DFT results

formula & system & theory & remark & surface energy [J/m2] \\
\hline
(001)-oriented CrB-type ZrNi surface & 8.1 Å thin film & DFT-PBEsol & doubtful: it includes the strain energy of another functional's geometry & 2.35 \\